DFT results

Task: estimate the r²SCAN on r²SCAN+rVV10 geometries result for the reaction Si-CH3 + H2O → Si-OH + CH4 of one molecule with one Si-CH3 bond in organosilicate glass (SiCOH) with one methyl group to three Si (modelled as Si30C10O55H30) (at one 1.83 Å bond picked as typical, with the attacked Si bonded to O at 1.61, O at 1.62, O at 1.64 and C at 1.83 Å, and the leaving C to 3 H and 1 Si at angles of 110°, 111° and 112° to the bond) (remark: barely checked against measurements; the glass is a bond-switching model; probably about 0.2 eV too low, to judge by coupled cluster on molecules).
Answer: transition-state energy (relative to the free gas and the empty glass) 1.91 eV and activation barrier (from the molecule's lowest state beside the bond) 2.09 eV

Task: estimate the PBEsol on rescaled r²SCAN geometries result for cleavage fracture along a (0001) sheet of H_i defects in ruthenium in P6₃/mmc (H areal density 31.58 nm⁻², i.e. 2 per 2D primitive cell, uncharged cell, interlayer spacing 2.13 Å at the cut) (remark: not checked against measurements).
Answer: relaxed work of separation (both faces together) 1.369 J/m²

Task: estimate the DFT-HSE06 result for cation-codoped polar orthorhombic HfO₂ containing Gd (12.5% of cation sites) and Nb (12.5% of cation sites) (zero external stress, one Hf₂₄Gd₄Nb₄O₆₄ SQS supercell, one domain, index 1 for the long axis and 3 for the polar axis, pointing along P relative to fluorite) (remark: not checked against measurements).
Answer: piezoelectric constant e33 -2.02 C/m², piezoelectric constant e31 -3.23 C/m², piezoelectric constant e32 -2.08 C/m², piezoelectric constant e15 -0.53 C/m² and piezoelectric constant e24 0.64 C/m²

Q: What does RPBE//rev-vdW-DF2 give for the dissociation of adsorbed Ti(NH₃)Br into adsorbed Ti(NH₃) and Br on the N/Ti-terminated TiN(100) surface (remark: the top lies below the separated reactants or products)?
A: The activation barrier from the adsorbed reactant is 0.81 eV.

Task: estimate the rev-vdW-DF2//r²SCAN+rVV10 result for the reaction O-[C3H9Si]* + Hf(NMe2)4 → O-Hf(NMe2)3* + [C3H9Si]NMe2 (Hf(NMe2)4 = tetrakis(dimethylamido)hafnium) at a full inhibitor layer of methoxytrimethylsilane (bound by SiMe3(OMe) + H* → SiC3H9* + CH4O; 2.5 per nm²) on OH-terminated amorphous HfO₂ (6.7 OH nm⁻²) (A = 1.19 nm² per cell) (remark: not checked against measurements; one patch of a glass that a learned potential made; other bonds change too).
Answer: reaction energy (from the separated reactants to the adsorbed products) -0.09 eV and reaction energy (from the separated reactants to the separated products) -0.12 eV

Task: estimate the DFT-r2SCAN result for an H atom (neighbours Ga at 1.58 Å (which has 3 O), Ga at 2.06 Å (5 O); nearest O at 2.42 and 2.62 Å) at an O vacancy holding one H (charge +1; as H on metal; the missing O was bonded to 3 Ga; nearest metals Ga at 1.8 Å, Ga at 2.0 Å, Ga at 2.0 Å, Zn at 3.2 Å and Ga at 3.4 Å) in amorphous Ga-Zn oxide (Ga:Zn = 5:1) (remark: such values missed their lab check, which had only other elements; a learned potential made the glass; includes a lasting rearrangement of the glass).
Answer: quadrupole coupling C_Q of ²H 0.079 MHz and field-gradient asymmetry η 0.24

Task: estimate the ωB97M-V/SMD//B3LYP-D4 result for the second transition state in the aqueous cleavage of the Si-N bond of Si(NH2)3-NHSiH3 (a cluster model of silicon nitride) by H3PO4 with H3O⁺ (3 further explicit waters, etchant at 1 mol/L, its parts already together, associative path; at this point: H transfer).
Answer: Si-N Wiberg bond order (bond to the leaving group) 0.84, intrinsic atomic orbital charge on the central Si 1.77 e and intrinsic atomic orbital charge on the leaving N -1.17 e

Task: estimate the PBE0-D3(BJ)//ωB97X-D3(BJ) result for the dissociative attachment process e + CuFCl → Cl⁻ + CuF in the gas phase (remark: not checked against measurements).
Answer: thermochemical threshold energy at 0 K -0.49 eV

Task: estimate the ωB97M-V/SMD//B3LYP-D4 with no outer waters result for aqueous-phase [Pb(C₃H₄N₂)(H₂O)₃]2+ (distorted seesaw, singlet, ligand bound by 1 ring N, protonated at ring N; ligand, in any protonation state: imidazole).
Answer: HOMO energy -9.399 eV, LUMO energy (may be a diffuse state) 0.409 eV, continuum solvation energy -876.1 kJ/mol and dipole moment (about the center of mass) 8.80 D

Task: estimate the HISS result for O-site Cl in amorphous In-Zn mixed oxide ([In]:[Zn] = 1:2) (EF at the CBM, chemical potentials referenced to ½Cl₂ and ½O₂) (remark: a learned potential made the glass; not checked against measurements).
Answer: standard deviation over sites of the formation energy (charge +1) 0.42 eV

Task: estimate the r²SCAN with a full core hole result for an O atom (neighbours In at 2.12 Å (which has 6 O), In at 2.17 Å (5 O), In at 2.26 Å (6 O), In at 2.27 Å (5 O); 2.76 Å from the defect) at an O vacancy (charge +2; the missing O was bonded to 2 In and 1 Ga; nearest metals In at 2.4 Å, In at 2.5 Å, Ga at 3.0 Å, In at 3.2 Å and Ga at 3.4 Å) in amorphous In-Ga mixed oxide with a molar In-to-Ga ratio of 3:1 (1 eV broadening, energies calibrated against the measured ZnO peak) (remark: such values missed their lab check; a learned potential made the glass).
Answer: onset of the O K-edge absorption (where the cross-section reaches 0.25 Mb) 531.41 eV, centroid of the O K-edge absorption (over 528 to 548 eV) 538.24 eV, peak energy of the O K-edge absorption (1st of 2 peaks) 533.0 eV and peak energy of the O K-edge absorption (2nd of 2 peaks) 539.5 eV

Q: What does PBE0-D3(BJ)//ωB97X-D3(BJ) give for cleavage of the PtCl₂(CO)–CO bond in gas-phase PtCl₂(CO)₂ (remark: not checked against measurements)?
A: The bond dissociation energy at 0 K is 1.91 eV.

Task: estimate the HISS result for a N-on-Al antisite (NAl) in aluminum nitride (M_tot = 2 μ_B at q = -2, M_tot = 1 μ_B at q = -3, metastable state at q = -3) (remark: this method missed its lab check).
Answer: transition level above valence band (-2/-3) 4.62 eV and transition level below conduction band (-2/-3) 2.00 eV

Q: What does RPBE//rev-vdW-DF2 give for CH₂CH₂I* on Ni(111) (remark: the same calculation in rev-vdW-DF2 missed its lab check; some starts fell apart, so it may be short-lived)?
A: The formation energy (against CH4(g), HI(g) and H2(g)) is 2.51 eV.

Task: estimate the DD-PBE0 + transition-state theory with r²SCAN prefactors result for low-density a-InGaZnO₄ containing one V_O, ρ = 5.53 g cm⁻³ (168-atom model no. 8) (remark: a learned potential made the glass; not checked against measurements).
Answer: activation energy of the defect's diffusivity (charge +2, 100 to 400 °C) 1.22 eV and log10 of the diffusivity's Arrhenius prefactor in cm²/s (charge +2, 100 to 400 °C) -2.7

Q: What does optB88-vdW//rev-vdW-DF2 give for the reaction AlH(Cp)* → AlH* + (Cp)* on Al-terminated Al3Ta(110) (remark: this method puts whole depositions too far uphill)?
A: The reaction energy (each species adsorbed separately) is 0.52 eV.

Task: estimate the DFT-r2SCAN result for polar orthorhombic (Pca21) HfO2 with Er on 6.25% of the cation sites and compensating vacancies on 1.56% of the O sites (stress-free, one quasi-random Hf30Er2O63 cell) (remark: not checked against measurements).
Answer: mean optical permittivity 4.65

Task: estimate the harmonic transition-state theory on r²SCAN+rVV10//rev-vdW-DF2 result for the Al(CH₃)₃* + TiCl₄* → Al(CH₃)₃Cl* + TiCl₃* step on the (110) surface of Al₃Ti with Al termination (remark: the same calculation in rev-vdW-DF2 missed its lab check on barriers; further bonds break past the saddle).
Answer: log10 of the forward rate constant in s⁻¹ (200 °C, per site at unit coverages) -1.7, log10 of the forward rate constant in s⁻¹ (300 °C, per site at unit coverages) 1.0 and log10 of the forward rate constant in s⁻¹ (400 °C, per site at unit coverages) 3.0

Task: estimate the HSE06-D3(BJ)//r²SCAN+rVV10 result for bis(ethylcyclopentadienyl)ruthenium adsorbed on a full inhibitor layer of pivalic acid (bound by tBuCOOH + OH* → C5H9O2* + H2O; 2.8 per nm²), less one molecule per cell, on OH-terminated amorphous SiO₂ (4.1 OH nm⁻²) (A = 1.45 nm² per cell) (remark: not checked against measurements; one patch of a glass that a learned potential made; the slab has a lower form).
Answer: molecular adsorption energy (negative if bound) -1.02 eV

Task: estimate the RPBE//rev-vdW-DF2 result for the reaction Co(iPr-amd)2* → Co(CH3CH(CH3)NC(CH2)NCH(CH3)CH3)(iPr-amd)* + H* on Si-terminated CoSi2(111) (iPr-amd: N,N'-diisopropylacetamidinate) (remark: this method puts whole depositions too far uphill; may be bound too weakly, as this method favours another spin).
Answer: reaction energy (each species adsorbed separately) -0.44 eV

Q: What does DFT-r2SCAN give for the bcc W(110) / 7 atomic planes of N-terminated rock-salt TiN(111) / fcc Cu(111) junction (written from the bottom layer up, lattice-matched with 10:9:12 surface cells, strains up to 2.2%, close-packed rows misoriented by 0° at the lower interface and 29° at the upper) (remark: an idealized interface)?
A: The interlayer spacing (between the TiN and the upper Cu) is 1.77 Å, the shortest N-Cu distance (between the TiN and the upper Cu) is 1.94 Å and the shortest Ti-Cu distance (between the TiN and the upper Cu) is 2.79 Å.

Task: estimate the DFT-PBEsol result for the band of the Si-H stretch of SiH bonded to three Si (4 modes per cell) at the reacting site after the step SiHCl3(g) → SiCl3* + H* (at two bonded surface atoms (bare Si and bare Si)) on otherwise H-passivated (110) surface of Si (in-plane cell area of 1.3 nm²) (remark: not checked against measurements; the product may have lower forms; rough, from few k-points).
Answer: infrared intensity (per cell, summed over both in-plane directions) 230 km/mol

Q: What does r²SCAN-D4//ωB97X-D3(BJ) give for the gas-phase reaction MoH2Cp2 + Si(NH2)4 → MoH2(NHSi(NH2)3)Cp + CpH (second reactant: a molecular model of an amino group; surface modeled: silicon nitride) (remark: not checked against measurements; the new group bends back onto the metal, which a surface may not allow)?
A: The reaction enthalpy at 298 K is 139.0 kJ/mol.

Q: What does ωB97M-V/SMD//B3LYP-D4 with no outer waters give for aqueous [MoF2(OH)4]²⁻ (octahedral, triplet)?
A: The intrinsic atomic orbital charge on Mo is 1.74 e, the mean intrinsic atomic orbital charge per F ligand is -0.71 e, the mean intrinsic atomic orbital charge per hydroxide ligand is -0.58 e, the intrinsic atomic orbital charge on the most positive H is 0.380 e and the spin population on Mo is 1.84.